r²SCAN+rVV10 gives the etch step (*O)Si(CH3)3 + HF(g) + HF(g) → (*O)SiF(CH3)2 + CH4(g) + HF(g) (HF replacing CH3, with a second HF as the proton's relay) on (101) surface of α-cristobalite SiO<sub>2</sub> bearing 2.4 trimethylsiloxy and 2.4 OH groups per nm² (surface area of 1.63 nm² per cell) (remark: this method missed its lab check on barriers; a higher saddle may lie on the way) a ΔE‡ relative to the adsorbed state of 1.92 eV, an E<sub>TS</sub> relative to the separated reactants of 0.45 eV, a reverse activation energy from the adsorbed products of 2.73 eV and an effective activation energy E<sub>a</sub>,eff (largest uphill climb from any state to a later one, desorption included) of 1.92 eV.